Computed values

According to PBE, a neutral missing Si atom in SnPb<sub>2</sub>SiGe<sub>4</sub> in No. 38 (32-atom cell, from the pure elements) has a formation energy of 1.2 eV.
At the B3LYP level, Hf<sub>3</sub>Ge<sub>3</sub>N<sub>8</sub> in No. 44 shows a computed widest gap near the Fermi level of 2.355 eV and a computed gap between filled and empty levels of 2.355 eV.
At the PET-MAD-S 1.6 (machine-learned potential) level, a neutral missing Si atom in orthorhombic PtSi in No. 62 (32-atom cell, Pt-rich) shows a formation energy of -0.5 eV.
According to PBE, a two-dimensional structure of VS<sub>2</sub> in No. 164 (2 layers) has a computed band gap of 0.0 eV.
According to PBE, wurtzite ZnO has a lattice constant a of 3.281 Å, a lattice constant c of 5.294 Å, a density of 5.477 g/cm³, a mean distance to the nearest neighbour of 1.999 Å and a shortest distance between two atoms of 1.999 Å. Experiment gives it a = 3.249, c = 5.205 Å (wurtzite, synthetic) and a density of 5.66 g/cm³ (300 K).
At the PBEsol level, a neutral missing Al atom (site 2 of 3) in Ti<sub>3</sub>Al<sub>3</sub>Si<sub>2</sub>C<sub>4</sub> in No. 156 (48-atom cell) shows a density of states within about 0.4 eV of the Fermi level of 0.275 states/eV per atom.
At the rSCAN level, the (010) surface of ordered Mo<sub>0.75</sub>W<sub>0.25</sub>Si<sub>2</sub> in No. 71 (7.9 Å film) shows a computed band gap of 0.0 eV.
According to PBE, Al<sub>2</sub>TaNbO<sub>8</sub> in No. 71 has a mean distance from Ta to its 6 nearest neighbours of 1.989 Å.